First-principles data

Calculations on Ga4AlBAs6 (P3m1) (ε_biax = -2% in the (11-20) plane) with r2SCAN meta-GGA yield an E_strain of 9.437 meV per atom and a mean biaxial stress (tension positive) of -3.646 GPa.
With PET-OMat-S (machine-learned potential), we obtain for intermetallic Ti4CoAl3 (Cm) (ε_biax = +0.5% in the (001) plane) an E_strain of 0.342 meV per atom and a mean biaxial stress (tension positive) of 0.720 GPa.
Calculations on intermetallic Fe5Sn (P-3m1) (ε_biax = -1.5% in the (0001) plane) with PET-OMat-S (machine-learned potential) yield an E_strain of 5.218 meV per atom and a mean biaxial stress (tension positive) of -4.338 GPa.
Calculations on scheelite-type BaMoO4 (I41/a) (+1.5% biaxial strain in the (001) plane) with r2SCAN meta-GGA yield an E_strain of 2.163 meV per atom and a mean biaxial stress (tension positive) of 1.516 GPa.
With PET-OMat-S (machine-learned potential), we obtain for In4GaAs3Sb2 (Imm2) (+2.25% biaxial strain in the (010) plane, other dimensions held) an E_strain of 8.378 meV per atom and a mean biaxial stress (tension positive) of 2.255 GPa.
With EAM (force field), we obtain for intermetallic FePtPdNi (Pmm2) (ε_biax = -3.6% in the (100) plane) an E_strain of 20.49 meV per atom and a mean biaxial stress (tension positive) of -7.665 GPa.
With GGA-PBEsol, we obtain for the tungsten aluminum oxide WAlO4 (C2/m) (ε_biax = +3% in the (100) plane) an E_strain of 21.33 meV per atom and a mean biaxial stress (tension positive) of 11.55 GPa.
With MACE-MPA-0 (machine-learned potential), we obtain for In5GaP4Sb2 (Pmm2) (ε_biax = +1.6% in the (010) plane) an E_strain of 4.329 meV per atom and a mean biaxial stress (tension positive) of 1.511 GPa.
Calculations on PtCuPTe2 (Cmc21) (+1% biaxial strain in the (100) plane) with PET-OMat-S (machine-learned potential) yield an E_strain of 1.583 meV per atom and a mean biaxial stress (tension positive) of 1.175 GPa.
With MACE-MPA-0 (machine-learned potential), we obtain for In7NAs6 (R3m) (ε_biax = +1.6% in the (0001) plane) an E_strain of 4.625 meV per atom and a mean biaxial stress (tension positive) of 1.647 GPa.
With r2SCAN meta-GGA, we obtain for ordered MgGa0.5Al1.5O4 (R3m) (ε_biax = -2.4% in the (10-10) plane) an E_strain of 14.71 meV per atom and a mean biaxial stress (tension positive) of -10.19 GPa.
With PET-OMAD-S (machine-learned potential), we obtain for the lead cadmium tin sulfide Pb2CdSn3S6 (C2/m) (-3% strain applied along the [100] axis) an E_strain of 4.944 meV per atom and a uniaxial stress σ (positive in tension) of -2.062 GPa.
Calculations on the barium strontium rhodium germanide BaSrRhGe (R3m) (ε_biax = -3% in the (0001) plane) with PET-OMat-S (machine-learned potential) yield an E_strain of 14.62 meV per atom and a mean biaxial stress (tension positive) of -2.431 GPa.
With GGA-PBEsol, we obtain for TiSiC2 (P63mc) (+1.2% [0001]/[11-20] shear strain) an E_strain of 0.278 meV per atom and a τ of 0.642 GPa.
Calculations on intermetallic Pd2Co3Ni2 (R3m) (ε_biax = -2% in the (11-20) plane) with EAM (force field) yield an E_strain of 8.658 meV per atom and a mean biaxial stress (tension positive) of -5.665 GPa.
Calculations on Pb6STe5 (C2/m) (-1% biaxial strain in the (010) plane) with PET-OMat-S (machine-learned potential) yield an E_strain of 1.388 meV per atom and a mean biaxial stress (tension positive) of -0.677 GPa.